{"compound": "InSbTe3", "system": "V_{Te}^{×} (next to 3 In and 3 Sb) in a sheet, 20-atom cell", "method": "r²SCAN", "remark": "doubtful", "workfunction [eV]": 4.42}